Task: estimate the PBEsol on r2SCAN+rVV10 geometries result for a slab model of the orthorhombic Pca21 Hf$_{0.5}$Zr$_{0.5}$O$_{2}$ (101) surface (free-standing, 8 cation layers) (polarization along c, alternating Hf and Zr planes, 3 O per 37 Å² cell on each surface replaced by 2 F each) (remark: not checked against measurements; it may have no barrier to the lower form; only metastable).
Answer: vacuum level difference between the polar faces (positive minus negative) -1.24 eV